When one Kr atom in GeSe2 in the amorphous state (at one cell's bottleneck, in a ring of 10 Ge and 10 Se atoms, centred 2.55 Å from the nearest atom of the undisturbed glass, closest contact Kr to Se 3.10 Å, at the transition state) is calculated with r²SCAN+rVV10 (remark: a learned potential made the glass), the Bader charge of Kr is -0.01 e, the largest displacement of an atom of the glass is 1.15 Å and the strain energy of the glass is 0.57 eV.
When a single Mo adatom at an A step (with a square microfacet) of Mg(0001) is calculated with r²SCAN+rVV10 (remark: this method missed its lab check on barriers; the adatom is metastable, as it's lower once it enters or rearranges the surface), the hopping barrier along the step's foot is 0.364 eV, the barrier for descending the step by a hop, from its upper edge is 0.449 eV and the barrier for descending the step by exchange, from its upper edge is 0.041 eV.
When a recoiling W atom in WS2 (2H polytype, bonded to 6 S, 150-atom cell at 0 K, at r2SCAN+rVV10's lattice, kicked along [0.69 0.31 -1 -0.51], 31° from pointing at a bonded neighbour, on a line that passes 1.2 Å from the S atom 2.1 Å ahead, one trajectory after a recoil of 17.2 eV) is calculated with HSE06 on r²SCAN geometries (remark: not checked against measurements), the potential energy over the perfect crystal's (at the trajectory's highest frame) is 15.06 eV.
We ran rev-vdW-DF2 on the reaction Cu(hfac)(cod)* + H* → Cu(cod)* + Hhfac* on Al-terminated θ-CuAl2(001) precovered with 13.7 H per nm² (1.83 nm² cell, Hhfac: hexafluoroacetylacetone (enol), cod: 1,5-cyclooctadiene, hfac: hexafluoroacetylacetonate) (remark: this method missed its lab check on clean surfaces' barriers; the surface itself rearranges; the layer rearranges into a higher form than its reference, and a lower one may exist; may include a further rebuilding of the surface; the clean surface was searched harder than the layer; only an estimate, as no saddle converged; it binds differently on the clean surface; the clean surface's cell may differ in width; the clean surface's value is doubtful) and found that its energy of the transition state less that on the clean surface, both relative to the gas is 1.30 eV.
We ran RPBE on rescaled r²SCAN geometries on a freestanding nanowire (growth direction [110], diameter 0.48 nm) of tetragonal Al3Zr [I4/mmm] (D0_23, 6-atom axial repeat (Al4Zr2), T = 300 K, axial transport) (remark: not checked against measurements; very sensitive to the Fermi level) and found that its ballistic conductance is 1.44 G₀, its ballistic conductance per cross-sectional area is 0.600 ×10¹⁵ S/m², its ratio to the bulk's ballistic conductance per area is 1.42, its ratio to the bulk's conductivity (at the same constant relaxation time) is 0.639 and its share of the ballistic conductance in the majority spin channel is 39 %.
We ran PBEsol ΔSCF on r²SCAN+rVV10 geometries on a C atom (bonded to 2 H, C and Zn; one of 2 alike) of intact adsorbed ZnEt2 on hydroxyl-terminated MgO(111) with 13.1 bridging OH groups per square nanometer (at a coverage of 1.09/nm²) (remark: not checked against measurements) and found that its core-level C 1s binding-energy shift (relative to C bonded to 2 H, C and Zn in gaseous ZnEt2) is -2.71 eV.
We ran PBEsol at r²SCAN's lattice on Y(Ca)-H(i) in α-CaF2 (q = 0, C_4v) and found that its bond length H-Y (at the defect) is 2.229 Å.
When the band of the Si-O stretch of OH bonded to Si (mixed with the motion of the slab's own bonds; Si-O stretch of O bonded to Mo and Si; the lower in wavenumber of 2 such; 5 modes per cell) at the reacting site after the step O-H* + O-MoCl4* → (O)2MoCl3* + HCl (earlier: MoCl5 binds at O-H and loses Cl as HCl) on amorphous SiO2 with 4.1 OH/nm² (cell area 1.5 nm²) is calculated with GGA-PBEsol (remark: such values missed their lab check in r2SCAN+rVV10; one small patch, and a learned potential made the glass; another conformer than in r2SCAN+rVV10; the product may have lower forms), the harmonic wavenumber (intensity-weighted mean) is 960 cm-1.
We ran PBEsol on HSE06 geometries on the point defect Co(Ti) in anatase TiO2 [I4_1/amd] (charge +1, spin 1, about Cs symmetry, nucleus: Co with 6 O at 1.77 to 1.94 Å, part of the defect and with the most spin) (remark: transition-metal guests' couplings missed their lab check; a lower, rearranged state exists; another electronic state than HSE06's; the orbital term is left out, and may be large) and found that its isotropic ⁵⁹Co hyperfine coupling a is -87.7 MHz and its axial ⁵⁹Co hyperfine coupling b (A∥ = a + 2b) is -40.0 MHz.
When the recoil ejection of Al from the surface of rearranged amorphous Al2O3 with OH (PKA: Al with 4 Al–O bonds to the surface, depth from topmost atom: 3.04 Å, direction: outward normal, cell: 1.11 nm², temperature: 0 K) is calculated with HSE06 on r²SCAN geometries (remark: not checked against measurements; a learned potential made the glass), the frozen-atom removal energy (to take neutral Al far away with every atom frozen) is 16.73 eV.
When the reaction Si3H8* → SiH3SiHSiH3* + H* on Ni/Si-terminated NiSi(111) precovered with 2.6 PF3 per nm² (1.16 nm² cell) is calculated with r²SCAN+rVV10//rev-vdW-DF2 (remark: not checked against measurements; an adsorbed state may be short-lived), the reaction energy (each species adsorbed separately) is -1.52 eV.
We ran LC-ωPBE-D3(BJ)/SMD//B3LYP-D4 with no outer waters on the aqueous conversion of [WO(C2H4NO2)(OH)2(H2O)] (distorted octahedral, doublet, ligand bound by 1 amine N and 1 carboxyl O) to [WO(C2H5NO2)(OH)3] (trigonal bipyramidal, doublet, ligand bound by 1 carboxyl O, protonated at amine N) (balanced by liquid water; ligand, in any protonation state: glycinate) (remark: not checked against measurements) and found that its standard Gibbs energy change at 25 °C is 5.8 kJ/mol.
We ran DLPNO-CCSD(T)/CBS//B3LYP-D4 plus ωB97M-V/SMD solvation on the aqueous cleavage of the Si-H bond of SiH(GeH3)(OH)-H (a cluster model of SiGe) by OH⁻ (3 further explicit waters, etchant at 1 mol/L, associative path) (remark: this method missed its lab check; the change with temperature is unreliable) and found that its log10 of the Eyring rate per bond in s⁻¹ (80 °C, 1 mol/L of etchant) is 2.5.
We ran r²SCAN on an O atom (neighbours In at 2.11 Å (which has 6 O), In at 2.11 Å (5 O), In at 2.17 Å (6 O), In at 2.58 Å (4 O); 3.72 Å from the defect) at an O vacancy holding one H (charge -1; as H on metal; the missing O was bonded to 2 In and 2 Zn; nearest metals Zn at 1.9 Å, In at 2.2 Å, In at 2.3 Å, Zn at 2.3 Å and Zn at 3.0 Å) in amorphous 3:1:1 indium-gallium-zinc oxide (remark: such values missed their lab check; a learned potential made the glass; it may ionize in a larger cell; metals trap two of the electrons, and in HSE06 such forms are almost never as stable as charge +1) and found that its quadrupole coupling C_Q of ¹⁷O is -1.49 MHz and its field-gradient asymmetry η is 0.23.
We ran r²SCAN+rVV10 on Al_6 on hydroxylated m-HfO2(-111) (2.3 terminal and 2.3 bridging OH groups per nm²) (remark: this method missed its lab check; reactions weren't searched for, so a lower one may exist) and found that its energy of a form that breaks surface bonds, relative to the lowest intact form is -0.82 eV.
When the reaction Ir(C2H4)2(acac)* → Ir(CH3C(O)CC(CH3)O)(C2H4)2* + H* on Ir(111) precovered with 11.2 Al per nm² (1.61 nm² cell, acac: acetylacetonate) is calculated with harmonic transition-state theory on r²SCAN+rVV10//rev-vdW-DF2 (remark: the same calculation in rev-vdW-DF2 missed its lab check on clean surfaces' barriers; the barrier may be too high, as the path starts above the reactants' lowest state; the surface itself rearranges; the search may have missed a lower arrangement of the layer; may be too fast, as any rise to the separated fragments isn't counted), the log10 of the reaction probability per collision from the gas (300 °C) is 0.0.
We ran HSE06 at r²SCAN's lattice on Li on Ga's site next to N on O's site in beta-Ga2O3 [C2/m] (charge +2, at a 3-fold site of O and a 4-fold site of Ga, C1 symmetry, local vibrational mode: the highest of 3) (remark: its lab check passed, but had no case like this) and found that its harmonic wavenumber (80-site cell, one k-point) is 1187 cm-1.
When the point defect Cl(O) in cubic Y2O3 [Ia-3] (charge 0, spin 1/2, about C1 symmetry, nucleus: Y with 6 O at 2.23 to 2.37 Å, 3.54 Å from the atom with the most spin) is calculated with r²SCAN on HSE06 geometries (remark: hardly checked against measurements for such a metal; the orbital term is left out, and may be large; the isotropic part lacks core polarization), the isotropic ⁸⁹Y hyperfine coupling a is -22.4 MHz and the axial ⁸⁹Y hyperfine coupling b (A∥ = a + 2b) is -3.36 MHz.
We ran r²SCAN+rVV10 on the O interstitial near the amorphous Al2O3/monolayer MoS2 interface (site 2.1 Å deep on the a-Al2O3 side of interface 1, coordination 1 Al + 1 O for q = +2, 2 Al + 1 H for q = -2) (remark: one site in one model; a metastable level in HSE06; the glass itself may hold the carrier; includes a wider rearrangement of the stack; not converged with the cell's size; an unsure charge correction; its depth differs with its charge; the same calculation in HSE06 missed its lab check) and found that its transition level above valence band of monolayer MoS2 (+2/+1) is 0.69 eV.
We ran ωB97M-V//ωB97X-D3(BJ) on the silyl-transfer reaction W(CH3)6 + Si2H6 → W(SiH3)(CH3)5 + SiH3CH3 in the gas phase (remark: not checked against measurements) and found that its reaction enthalpy at 298 K is -60.9 kJ/mol, its Gibbs energy of reaction at 100 °C and 1 bar is -62.8 kJ/mol, its Gibbs energy of reaction at 200 °C and 1 bar is -63.2 kJ/mol, its Gibbs energy of reaction at 300 °C and 1 bar is -63.5 kJ/mol and its Gibbs energy of reaction at 400 °C and 1 bar is -63.8 kJ/mol.
When perovskite SrZrO3 with 1 In substituting for Zr and 1 H interstitial per 8 formula units (stress-free P1 cell, most stable ordering found, pseudocubic frame with a ≤ b ≤ c, single-domain state at 0 K, strain held fixed) is calculated with GGA-PBEsol (remark: the same calculation in r2SCAN+rVV10 missed its lab check; the cell is polar, so this may be a frozen ferroelectric's response), the lowest principal static permittivity is 28.1, the middle principal static permittivity is 31.3 and the highest principal static permittivity is 40.1.
We ran LC-ωPBE-D3(BJ)/SMD//B3LYP-D4 on Ga–As bond cleavage in Ga(OH)2(H2O)-AsH2 (GaAs cluster model) by acetic acid in aqueous solution (microsolvated by 3 extra waters, 1 mol/L etchant, metal binds the entering ligand first) (remark: this method missed its lab check; the metal has fewer neighbors than in many solids, so may react far more easily than its film; the metal may hold too few waters; ωB97M-V's barriers on metals are below measured ones) and found that its Gibbs energy barrier at 25 °C (largest rise from the reactants or any minimum reached first) is 60.6 kJ/mol and its log10 of the Eyring rate per bond in s⁻¹ (25 °C, 1 mol/L of etchant) is 2.2.
When the point defect Ca(Sn) in rutile SnO2 (charge 0, spin 1, about C2v symmetry, nucleus: Sn with 6 O at 2.06 to 2.07 Å, 3.63 Å from the atom with the most spin, mean of 2 alike) is calculated with DD-PBE0 on HSE06 geometries (remark: the isotropic part lacks core polarization), the isotropic ¹¹⁹Sn hyperfine coupling a is 6.06 MHz and the axial ¹¹⁹Sn hyperfine coupling b (A∥ = a + 2b) is -0.25 MHz.
We ran RPBE on diffusion of the interstitial C along the coincidence interface of Al-terminated θ-CuAl2(001) with N-terminated WC-type TaN(0001) (near-coincidence 3:15 cell, rotated through 15°, TaN layer under 0.1% and -3.7% in-plane strain) (remark: the same calculation in r2SCAN missed its lab check; an idealized interface; metastable, as the host can rebuild around the defect) and found that its migration barrier (along [010]) is 1.22 eV, its migration barrier (along [-100]) is 1.22 eV, its migration barrier in the easiest direction minus the bulk's is 0.45 eV and its migration barrier in the easiest direction minus the bulk's, plus the segregation energy is -0.02 eV.